Computed values

crystal, system, theory, remark, "ΔIP vs. bare film (bulk VBM reference, mean of both surfaces) [eV]"
"freestanding Hf0.5Zr0.5O2 membrane with (110) faces and 8 cation layers, derived from the monoclinic P21/c polymorph", "alternating Hf/Zr layers, coverage of 3 NH3 per 38 Å² surface cell on each side", one-shot HSE06 on r²SCAN+rVV10 orbitals and geometries, not checked against measurements; some molecules are loosely bound and turn easily; sensitive to the arrangement of H, -0.61
"unsupported GaN(100) film (NaCl structure, Fm-3m, 8 cation layers)", "double-sided adsorption, 2 H2O per side per (2×2) cell of 36 Å²", one-shot HSE06 on r²SCAN+rVV10 orbitals and geometries, not checked against measurements; it may have no barrier to the lower form; sensitive to the arrangement of H; only metastable, -3.39